Computed values

When a C atom (in C6H14N; bonded to H, N and 2 C; C-N 1.49 Å, C-C 1.53 to 1.54 Å) of the adsorbed product of the step SiH3(NiPr2) → SiH3* + NiPr2* on Mo(110)-(2×1) with 0.5 ML of O in threefold hollow sites (coverage 0.89 per nm²) is calculated with r²SCAN ΔSCF on r²SCAN+rVV10 geometries (remark: not checked against measurements; the product may have lower forms), the core-level C 1s binding-energy shift (relative to C bonded to H, N and 2 C in gaseous SiH3(NiPr2), after adding the adsorbate-free surface's work function) is -1.08 eV, the initial-state part of the C 1s shift (relative to C bonded to H, N and 2 C in gaseous SiH3(NiPr2), after adding the adsorbate-free surface's work function) is 1.49 eV and the final-state (screening) part of the C 1s shift (relative to C bonded to H, N and 2 C in gaseous SiH3(NiPr2), after adding the adsorbate-free surface's work function) is -2.57 eV. We ran r²SCAN ΔSCF on r²SCAN+rVV10 geometries on a C atom (in a molecule with no bond to the surface; bonded to 2 H, N and C; C-N 1.46 Å, C-C 1.52 Å) of intact adsorbed Ta(NtBu)(NEt2)3 on NH<sub>2</sub>- and NH-covered beta-phase Si<sub>3</sub>N<sub>4</sub>(0001) (6.0 and 6.0 per nm², respectively) (coverage 0.67 per nm²) (remark: not checked against measurements) and found that its core-level C 1s binding-energy shift (relative to C bonded to 2 H, N and C in gaseous Ta(NtBu)(NEt2)3, a mean over 6 such atoms) is -1.39 eV, its initial-state part of the C 1s shift (relative to C bonded to 2 H, N and C in gaseous Ta(NtBu)(NEt2)3, a mean over 6 such atoms) is -0.49 eV and its final-state (screening) part of the C 1s shift (relative to C bonded to 2 H, N and C in gaseous Ta(NtBu)(NEt2)3, a mean over 6 such atoms) is -0.90 eV. We ran HSE06 ΔSCF on r²SCAN+rVV10 geometries on a C atom (bonded to 3 H and C) of intact adsorbed acetic acid on bare hexagonal La2O3(0001) (coverage 0.83 per nm²) (remark: not checked against measurements; at best metastable, as a reacted form is lower; a little less sure, as it converged slowly) and found that its core-level C 1s binding-energy shift (relative to C bonded to 3 H and C in gaseous AcOH) is -2.25 eV. We ran PBEsol ΔSCF on r²SCAN+rVV10 geometries on a C atom (bonded to 3 H and N; one of 4 alike) of intact adsorbed SiMe2(NMe2)2 on clean AlN(10-10) surface (coverage 1.08 per nm²) (remark: not checked against measurements; at best metastable, as a reacted form is lower) and found that its core-level C 1s binding-energy shift (relative to C bonded to 3 H and N in gaseous SiMe2(NMe2)2) is 0.37 eV. We ran HSE06 ΔSCF on r²SCAN+rVV10 geometries on a C atom (bonded to 3 H and N; C-N 1.45 Å; one of 8 alike) of intact adsorbed Ta(NMe2)5 on clean α-Al<sub>2</sub>O<sub>3</sub>(0001) surface (coverage 0.73 per nm²) (remark: not checked against measurements; partly dissociated, with a bond stretched by over 18%; at best metastable, as a reacted form is lower) and found that its core-level C 1s binding-energy shift (relative to C bonded to 3 H and N in gaseous Ta(NMe2)5) is -0.01 eV. When a C atom (in a molecule with no bond to the surface; bonded to 2 H, O and C) of intact adsorbed SiMe3(OEt) on dimerized Si(100) (2×1) fully covered by OH/H pairs, one per dimer, with the OH groups in line along one side of the row (coverage 0.85 per nm²) is calculated with r²SCAN ΔSCF on r²SCAN+rVV10 geometries (remark: not checked against measurements; the surface is metastable, as it has a lower form), the core-level C 1s binding-energy shift (relative to C bonded to 2 H, O and C in gaseous SiMe3(OEt)) is -0.24 eV, the initial-state part of the C 1s shift (relative to C bonded to 2 H, O and C in gaseous SiMe3(OEt)) is 0.99 eV and the final-state (screening) part of the C 1s shift (relative to C bonded to 2 H, O and C in gaseous SiMe3(OEt)) is -1.23 eV. We ran PBEsol ΔSCF on r²SCAN+rVV10 geometries on a C atom (in CO; bonded to O, and to 3 W of the surface) of reacted Mo(CO)6 (split into C5MoO5 (on O) and CO (on W)) on W(110)-(2×1) with 0.5 ML of O in threefold hollow sites (coverage 0.88 per nm²) (remark: not checked against measurements; other products may be lower) and found that its core-level C 1s binding-energy shift (relative to C bonded to O and Mo in gaseous hexacarbonylmolybdenum, after adding the adsorbate-free surface's work function) is -2.98 eV. We ran PBEsol ΔSCF on r²SCAN+rVV10 geometries on a C atom (bonded to 3 H and O; C-O 1.43 Å; one of 3 alike) of intact adsorbed Ti(OMe)4 on hydroxylated monoclinic HfO<sub>2</sub>(-111) surface (2.3 terminal OH/nm², 2.3 bridging OH/nm²) (coverage 0.76 per nm²) (remark: not checked against measurements; a bond of the surface opens) and found that its core-level C 1s binding-energy shift (relative to C bonded to 3 H and O in gaseous Ti(OMe)4) is -0.18 eV. We ran PBEsol ΔSCF on r²SCAN+rVV10 geometries on a C atom (in C3H9O4Si; bonded to 3 H and Si) of the adsorbed product of the step O-SiHMe(OEt)* + O3 → O-SiMe(OEt)(OOOH)* (earlier: SiHMe(OEt)2 binds at O-H and loses OEt as EtOH) on (101) face of alpha-cristobalite SiO<sub>2</sub> carrying 4.9 hydroxyls per square nanometre as single silanols (coverage 0.61 per nm²) (remark: not checked against measurements; the product may have lower forms) and found that its core-level C 1s binding-energy shift (relative to C bonded to 3 H and Si in gaseous SiHMe(OEt)2) is 0.34 eV. We ran PBEsol ΔSCF on r²SCAN+rVV10 geometries on a C atom (in C4H12NSi; bonded to 3 H and C; one of 2 alike) of the adsorbed product of the step SiH2(NEt2)2 → SiH2(NEt2)* + NEt2* on bare wurtzite ZnO(10-10) (coverage 0.75 per nm²) (remark: not checked against measurements; the product may have lower forms) and found that its core-level C 1s binding-energy shift (relative to C bonded to 3 H and C in gaseous SiH2(NEt2)2) is 0.06 eV. When a C atom (in C2H6Al; bonded to 3 H and Al) of the adsorbed product of the step AlHMe2 → AlMe2* + H* on clean (111) surface of iridium (coverage 0.98 per nm²) is calculated with r²SCAN ΔSCF on r²SCAN+rVV10 geometries (remark: not checked against measurements; the product may have lower forms), the core-level C 1s binding-energy shift (relative to C bonded to 3 H and Al in gaseous AlHMe2, after adding the adsorbate-free surface's work function) is -0.86 eV, the initial-state part of the C 1s shift (relative to C bonded to 3 H and Al in gaseous AlHMe2, after adding the adsorbate-free surface's work function) is 1.08 eV and the final-state (screening) part of the C 1s shift (relative to C bonded to 3 H and Al in gaseous AlHMe2, after adding the adsorbate-free surface's work function) is -1.94 eV. We ran r²SCAN ΔSCF on HSE06 geometries on a C atom (bonded to 1 C at 1.66 Å and 3 Si at 1.88 to 1.94 Å; bonded to the added C; 1.3 Å into the 4H-SiC from the interface) at C on Si's site (charge 0; 2.0 Å into the 4H-SiC from the interface) in a stack of SiO2 on 4H-SiC(1-100) (remark: atoms' shifts narrowly missed their lab check; one small model of the interface) and found that its core-level C 1s binding-energy shift (relative to the same atom without the defect) is 0.62 eV.